compound  space group  theory  remark  isotropic aggregate VS [km/s]  θD from elastic constants [K]
Ba3SrHf2Se6S2  #5  DFT (PBEsol)  -  1.568  166.0
Pb2Sn4Te3Se3  #12  DFT (PBEsol)  doubtful: it relaxed to a cell whose proportions differ from the given one's by over 8%  1.986  213.1
Ba3SrCa4Sb4  #38  PET-OMat-S (machine-learned potential)  -  2.152  211.9
HfNb2Mn3  P4/mmm  DFT (PBEsol)  -  2.886  396.9
Sc3In2YN6  #38  DFT (PBEsol)  -  4.443  636.8
B19 MoPt  -  DFT (PBEsol)  -  3.104  418.8
Sc2AsPO6  #160  DFT (PBEsol)  -  2.859  395.8
Tl2PbI3Cl  #8  DFT (PBEsol)  -  0.718  69.50
Na4Ag2Br5Cl  #65  PET-OMat-S+D3(BJ) (machine-learned potential)  -  1.755  201.6
Mg4SiGeO8  F-43m  MACE-MPA-0+D3(BJ) (machine-learned potential)  -  5.205  799.5
Al3P2As  I-4m2  DFT (PBEsol)  -  3.925  469.9
FePt4Ni4  I4/mmm  DFT (PBEsol)  -  2.589  369.9
RhPt2Zn  #65  HSE06 hybrid DFT  -  2.550  349.8
CsKCd2Cl4Br2  #139  HSE06 hybrid DFT  -  1.903  202.4
Y6InAgZn4  #139  PET-MAD-S 1.6 (machine-learned potential)  -  2.292  265.7
TiSiO4  #65  DFT-LDA  -  5.970  952.8
Ag2Ga2S3Te  #5  DFT (PBEsol)  -  1.914  225.9
HfZr3Sb2  #1  MACE-MPA-0 (machine-learned potential)  -  2.204  261.2
Cs2Mg2Au2Se3S  #8  DFT (PBEsol)  -  1.301  142.3
Zn2Si2P2SbAs  #1  MACE-MPA-0 (machine-learned potential)  -  2.762  327.6
CdSnSe2  #123  PET-OMAD-S (machine-learned potential)  -  1.947  224.5
NiCo2Sn2  #187  DFT (PBEsol)  not the ground state  2.667  359.8
Cu2ZnGeSeS3  #8  DFT (PBEsol)  -  2.655  332.0
Rb4Li2BiSb  #38  SevenNet-0+D3(BJ) (machine-learned potential)  -  1.318  128.9
Al2Ir  #123  DFT (PBEsol)  -  3.056  395.7
Sc2AlGaN4  #12  DFT (PBEsol)  -  5.149  790.2
Cs2ZrBr5Cl  #8  DFT (PBEsol)  -  1.118  114.7
Sr3AsBi  #59  DFT (PBEsol)  -  1.980  199.7
La4HfZr3Ge4  C2/m  MACE-MPA-0 (machine-learned potential)  -  2.018  227.0
Li2Ga2STe3  C2  DFT (PBEsol)  -  1.825  203.5
PbCr2O6  P-31m  DFT (PBEsol)  -  2.731  395.4
MgYInSiO6  R3  SevenNet-l3i5+D3(BJ) (machine-learned potential)  -  3.717  564.4